Q: What does DFT-r2SCAN give for monoclinic Ag2 F1 O3 P1 (C2/c)?
A: The Pugh's ductility index (B/G) is 5.75, the P-wave velocity VP is 3.52 km s⁻¹, the transverse speed of sound is 1.32 km s⁻¹, the average acoustic velocity is 1.50 km s⁻¹, the Debye temperature θD is 188 K and the lower limit of lattice thermal conductivity is 0.61 W/(m·K).

Q: What does DFT-r2SCAN give for hexagonal In1 Ni1 Tm1 (P6̄2m) (remark: metallic, and in good metals electrons carry most of the heat)?
A: The Pugh's ductility index (B/G) is 2.88, the P-wave velocity VP is 3.83 km s⁻¹, the transverse speed of sound is 1.87 km s⁻¹, the average acoustic velocity is 2.10 km s⁻¹, the Debye temperature θD is 233 K and the lower limit of lattice thermal conductivity is 0.59 W/(m·K).

Q: What does DFT-r2SCAN give for orthorhombic Ba1 Mg1 O7 Te2 (Ama2)?
A: The Pugh's ductility index (B/G) is 1.78, the P-wave velocity VP is 5.14 km s⁻¹, the transverse speed of sound is 2.91 km s⁻¹, the average acoustic velocity is 3.24 km s⁻¹, the Debye temperature θD is 398 K and the lower limit of lattice thermal conductivity is 1.0 W/(m·K).

Task: estimate the DFT-r2SCAN result for tetragonal Cr4 Mo5 V1 (P4/mmm) (remark: metallic, and in good metals electrons carry most of the heat).
Answer: Pugh's ductility index (B/G) 2.17, P-wave velocity VP 6.51 km s⁻¹, transverse speed of sound 3.48 km s⁻¹, average acoustic velocity 3.89 km s⁻¹, Debye temperature θD 483 K and lower limit of lattice thermal conductivity 1.3 W/(m·K)

Task: estimate the DFT-r2SCAN result for K2HAsO4·6H2O (Cc).
Answer: Pugh's ductility index (B/G) 2.84, P-wave velocity VP 4.25 km s⁻¹, transverse speed of sound 2.08 km s⁻¹, average acoustic velocity 2.34 km s⁻¹, Debye temperature θD 319 K and lower limit of lattice thermal conductivity 0.98 W/(m·K)

Task: estimate the DFT-r2SCAN result for orthorhombic Co1 Ni2 Rh1 (Ama2) (remark: metallic, and in good metals electrons carry most of the heat).
Answer: Pugh's ductility index (B/G) 2.70, P-wave velocity VP 5.83 km s⁻¹, transverse speed of sound 2.90 km s⁻¹, average acoustic velocity 3.26 km s⁻¹, Debye temperature θD 429 K and lower limit of lattice thermal conductivity 1.3 W/(m·K)

Q: What does r2SCAN+rVV10 give for monoclinic C₆H₄N₁₀S₂Zn (C2/c)?
A: The Pugh's ductility index (B/G) is 2.87, the P-wave velocity VP is 3.46 km s⁻¹, the transverse speed of sound is 1.69 km s⁻¹, the average acoustic velocity is 1.89 km s⁻¹, the Debye temperature θD is 243 K and the lower limit of lattice thermal conductivity is 0.70 W/(m·K).

Task: estimate the DFT-r2SCAN result for monoclinic Ba1 Pt2 Sn2 (P2₁/m) (remark: metallic, and in good metals electrons carry most of the heat).
Answer: Pugh's ductility index (B/G) 3.36, P-wave velocity VP 3.43 km s⁻¹, transverse speed of sound 1.59 km s⁻¹, average acoustic velocity 1.79 km s⁻¹, Debye temperature θD 184 K and lower limit of lattice thermal conductivity 0.44 W/(m·K)

Task: estimate the DFT-r2SCAN result for tetragonal Ni5 Si1 Zn2 (I4/mmm) (remark: metallic, and in good metals electrons carry most of the heat).
Answer: Pugh's ductility index (B/G) 2.60, P-wave velocity VP 5.88 km s⁻¹, transverse speed of sound 2.97 km s⁻¹, average acoustic velocity 3.33 km s⁻¹, Debye temperature θD 445 K and lower limit of lattice thermal conductivity 1.3 W/(m·K)

Task: estimate the DFT-r2SCAN result for tetragonal Al1 Mn1 W1 (I4mm) (remark: metallic, and in good metals electrons carry most of the heat).
Answer: Pugh's ductility index (B/G) 1.47, P-wave velocity VP 5.57 km s⁻¹, transverse speed of sound 3.33 km s⁻¹, average acoustic velocity 3.68 km s⁻¹, Debye temperature θD 461 K and lower limit of lattice thermal conductivity 1.2 W/(m·K)

Q: What does DFT-r2SCAN give for rhombohedral Cd2 O6 Sb1 Sc1 (R3)?
A: The Pugh's ductility index (B/G) is 2.10, the P-wave velocity VP is 6.44 km s⁻¹, the transverse speed of sound is 3.47 km s⁻¹, the average acoustic velocity is 3.88 km s⁻¹, the Debye temperature θD is 501 K and the lower limit of lattice thermal conductivity is 1.4 W/(m·K).

Q: What does DFT-r2SCAN give for monoclinic Ba5 La1 O6 (C2/m) (remark: metallic, and in good metals electrons carry most of the heat)?
A: The Pugh's ductility index (B/G) is 2.03, the P-wave velocity VP is 4.63 km s⁻¹, the transverse speed of sound is 2.52 km s⁻¹, the average acoustic velocity is 2.81 km s⁻¹, the Debye temperature θD is 307 K and the lower limit of lattice thermal conductivity is 0.72 W/(m·K).

Q: What does DFT-r2SCAN give for tetragonal Ge1 Mg2 Pt9 (P4/mmm) (remark: metallic, and in good metals electrons carry most of the heat)?
A: The Pugh's ductility index (B/G) is 2.74, the P-wave velocity VP is 4.31 km s⁻¹, the transverse speed of sound is 2.13 km s⁻¹, the average acoustic velocity is 2.40 km s⁻¹, the Debye temperature θD is 288 K and the lower limit of lattice thermal conductivity is 0.78 W/(m·K).

Q: What does DFT-r2SCAN give for cubic C1 N7 Ta8 (Fm3̄m) (remark: metallic, and in good metals electrons carry most of the heat)?
A: The Pugh's ductility index (B/G) is 2.55, the P-wave velocity VP is 5.89 km s⁻¹, the transverse speed of sound is 2.99 km s⁻¹, the average acoustic velocity is 3.35 km s⁻¹, the Debye temperature θD is 452 K and the lower limit of lattice thermal conductivity is 1.4 W/(m·K).

Q: What does r2SCAN+rVV10 give for La4YTe5 (I4/mmm) (remark: metallic, and in good metals electrons carry most of the heat)?
A: The Pugh's ductility index (B/G) is 2.62, the P-wave velocity VP is 3.80 km s⁻¹, the transverse speed of sound is 1.91 km s⁻¹, the average acoustic velocity is 2.14 km s⁻¹, the Debye temperature θD is 199 K and the lower limit of lattice thermal conductivity is 0.41 W/(m·K).

Task: estimate the DFT-r2SCAN result for Hf6PtAu (Pm-3) (remark: metallic, and in good metals electrons carry most of the heat).
Answer: Pugh's ductility index (B/G) 2.74, P-wave velocity VP 3.74 km s⁻¹, transverse speed of sound 1.85 km s⁻¹, average acoustic velocity 2.08 km s⁻¹, Debye temperature θD 229 K and lower limit of lattice thermal conductivity 0.57 W/(m·K)